Ga₂IrSc [#11] by r2SCAN+SOC => V/N 17 Å3/atom
AuBa₂ [#140] by DFT-PBEsol => bulk elastic modulus 23 GPa
Ca6MgGa [C2/m], Li substituting for Ga, 1 in 4 by PET-OMat-S (machine-learned potential) => substitution energy 0.9 eV
(112̄0) AuV₄SiC₂ surface [#187], 4.4 Å film by vdW-DF-C09 => workfunction 4.1 eV
InAgFr₂Cl₆ [#225] by r2SCAN+D4 => calculated widest band gap in the vicinity of the Fermi level 1.612 eV, calculated HOMO-LUMO energy gap ΔEHL 1.612 eV
VOF₂ [#14], Cl at the O position, 1 in 8 by r2SCAN0 (remark: doubtful) => calculated widest band gap in the vicinity of the Fermi level 4.608 eV
SnMo₃S₇Te [#156], Sb at the Mo position (site 1 of 3), 8.33% Sb by DFT-HSE06 => DOS within ~0.4 eV of EF 0.091 states/eV per atom
IrCo2Ni [P-6m2] by PET-OMat-S (machine-learned potential) => elastic stiffness constant C44 85.03 GPa, Poisson's ratio (Hill) 0.281, aggregate compressional wave velocity VP 5.198 km/s, isotropic aggregate VS 2.869 km/s, ΘD (elastic) 414.8 K
ScTiNi4Al2 [P4/mmm] by DFT-PBEsol => DOS within ~0.4 eV of EF 0.680 states/eV per atom
(101) PdRh₄Ta₅ surface [#123], 11.2 Å film by DFT-r2SCAN => calculated energy gap 0.0 eV
YZnGa3 [I4mm], (100) surface, 6.2 Å film by DFT-PBEsol => workfunction 4.3 eV
IrRuCaSi₂ [#119], neutral Ca vacancy, 25-atom cell by DFT-r2SCAN => average outward displacement of the defect's nearest neighbors -0.004 Å, maximum host-atom displacement Δr_max 0.017 Å